First-principles data

In₄GaP₂As₃ (R3m) / HSE06 (remark: doubtful: it includes the strain energy of another functional's geometry) / E_form: -0.35 eV atom⁻¹